DFT results

Crystal	Case	Theory	Remark	⁶⁹Ga isotropic hyperfine coupling [MHz]	⁶⁹Ga anisotropic hyperfine parameter b (A∥ = a + 2b) [MHz]
wurtzite gallium nitride	molybdenum substituting for gallium, charge +2, spin 1/2, about Cs symmetry, nucleus: Ga with 4 N at 1.92 to 2.01 Å, 3.26 Å from the atom with the most spin, mean of 2 alike	r²SCAN on HSE06 geometries	the isotropic part lacks core polarization; in a test radical the isotropic part was over 25% off the all-electron value	84.4	5.32